Within DFT-r2SCAN, an O atom (bonded to 2 In, 1 Ga and 1 Zn; 3.04 Å from the defect) at an O vacancy holding one H (charge -1; as H on metal; the missing O was bonded to 1 In and 3 Ga; nearest metals Ga at 2.0 Å, Ga at 2.2 Å, Ga at 2.5 Å, In at 2.5 Å and In at 2.9 Å) in amorphous-phase InGaZnO4 (remark: not checked against measurements; a learned potential made the glass; metals trap two of the electrons, and in HSE06 such forms are almost never as stable as charge +1; without the cell's charged background, about 0.2 eV higher per unit of positive charge; with the core hole its sign may differ) is found to have an O 1s binding energy shift in the initial-state approximation, relative to the O mean in the pristine film of -0.25 eV and an O 1s BE shift (initial state only, same atom, defective minus pristine) of 0.08 eV.

An O atom (bonded to 1 Ga and 3 Zn; 3.26 Å from the defect) at interstitial H (charge +1; as a hydroxyl; nearest metals Zn at 2.3 Å, Zn at 2.4 Å, In at 2.7 Å, In at 2.8 Å and Ga at 2.9 Å) in amorphous InGaZnO_x (In/Ga/Zn molar ratio 4/2/3) was studied in DFT-r2SCAN (remark: not checked against measurements; a learned potential made the glass; the structure isn't a minimum in HSE06; includes a lasting rearrangement of the glass; without the cell's charged background, about 0.2 eV higher per unit of positive charge; with the core hole its sign may differ), where its O 1s binding energy shift in the initial-state approximation, relative to the O mean in the pristine film equals 0.19 eV and its O 1s BE shift (initial state only, same atom, defective minus pristine) equals -0.05 eV.

Within DFT-r2SCAN, an O atom (bonded to 1 In, 2 Ga and 1 Zn; 3.21 Å from the defect) at interstitial H (charge -1; as a hydroxyl; nearest metals Ga at 2.4 Å, In at 2.6 Å, In at 2.7 Å, In at 3.2 Å and In at 3.2 Å) in amorphous In-Ga-Zn oxide (In:Ga:Zn = 2:2:1) (remark: not checked against measurements; a learned potential made the glass; metals trap two of the electrons, and in HSE06 such forms are almost never as stable as charge +1; includes a lasting rearrangement of the glass; without the cell's charged background, about 0.2 eV higher per unit of positive charge; with the core hole its sign may differ) is found to have an O 1s binding energy shift in the initial-state approximation, relative to the O mean in the pristine film of 0.58 eV and an O 1s BE shift (initial state only, same atom, defective minus pristine) of -0.08 eV.

An O atom (bonded to 2 Ga and 1 Zn; 3.56 Å from the defect) at interstitial H (charge -1; as a hydroxyl; nearest metals Zn at 2.4 Å, Ga at 2.6 Å, Ga at 2.7 Å, Zn at 3.0 Å and Ga at 3.0 Å) in amorphous InGaZnO_x (In/Ga/Zn molar ratio 1/1/2) was studied in DFT-r2SCAN (remark: not checked against measurements; a learned potential made the glass; metals trap two of the electrons, and in HSE06 such forms are almost never as stable as charge +1; without the cell's charged background, about 0.2 eV higher per unit of positive charge; with the core hole its sign may differ), where its O 1s binding energy shift in the initial-state approximation, relative to the O mean in the pristine film equals 0.10 eV and its O 1s BE shift (initial state only, same atom, defective minus pristine) equals 0.18 eV.

An O atom (of a hydroxyl; neighbours Ga at 1.96 Å (which has 5 O), Zn at 2.21 Å (5 O); H at 0.966 Å; 0.97 Å from the defect) at interstitial H (charge -1; as a hydroxyl; nearest metals Ga at 2.4 Å, Zn at 2.6 Å, In at 2.9 Å, Zn at 3.0 Å and Zn at 3.0 Å) in amorphous In-Ga-Zn oxide (In:Ga:Zn = 1:3:2) was studied in DFT-r2SCAN (remark: not checked against measurements; a learned potential made the glass; metals trap two of the electrons, and in HSE06 such forms are almost never as stable as charge +1; includes a lasting rearrangement of the glass; without the cell's charged background, about 0.2 eV higher per unit of positive charge; with the core hole its sign may differ), where its O 1s binding energy shift in the initial-state approximation, relative to the O mean in the pristine film equals -0.18 eV and its O 1s BE shift (initial state only, same atom, defective minus pristine) equals 0.00 eV.

An O atom (bonded to 3 Ga and 1 Zn; 2.90 Å from the defect) at an O vacancy (charge 0; the missing O was bonded to 3 Ga; nearest metals Ga at 1.6 Å, Ga at 1.8 Å, Ga at 2.4 Å, Zn at 2.7 Å and Ga at 3.5 Å) in amorphous InGaZnO_x (In/Ga/Zn molar ratio 1/2/1) was studied in DFT-r2SCAN (remark: not checked against measurements; a learned potential made the glass; with the core hole its sign may differ), where its O 1s binding energy shift in the initial-state approximation, relative to the O mean in the pristine film equals -0.02 eV and its O 1s BE shift (initial state only, same atom, defective minus pristine) equals 0.03 eV.

An O atom (bonded to 3 In; to 3 In and 1 Zn without the defect; 2.27 Å from the defect) at interstitial H (charge -1; as a hydroxyl; nearest metals In at 2.7 Å, In at 2.7 Å, In at 2.9 Å, In at 3.1 Å and Zn at 3.1 Å) in amorphous In-Zn oxide (In:Zn = 1:1) was studied in DFT-r2SCAN (remark: not checked against measurements; a learned potential made the glass; it may ionize in a larger cell; metals trap two of the electrons, and in HSE06 such forms are almost never as stable as charge +1; includes a lasting rearrangement of the glass; without the cell's charged background, about 0.2 eV higher per unit of positive charge; with the core hole its sign may differ), where its O 1s binding energy shift in the initial-state approximation, relative to the O mean in the pristine film equals -0.24 eV and its O 1s BE shift (initial state only, same atom, defective minus pristine) equals -0.65 eV.

An O atom (bonded to 2 In and 1 Ga; 3.94 Å from the defect) at an O vacancy (charge +2; the missing O was bonded to 3 In and 1 Zn; nearest metals Zn at 1.9 Å, In at 1.9 Å, In at 2.6 Å, In at 2.9 Å and In at 3.0 Å) in amorphous In-Ga-Zn oxide (In:Ga:Zn = 3:1:2) was studied in DFT-r2SCAN (remark: not checked against measurements; a learned potential made the glass; without the cell's charged background, about 0.2 eV higher per unit of positive charge; with the core hole its sign may differ), where its O 1s binding energy shift in the initial-state approximation, relative to the O mean in the pristine film equals 0.10 eV and its O 1s BE shift (initial state only, same atom, defective minus pristine) equals 0.08 eV.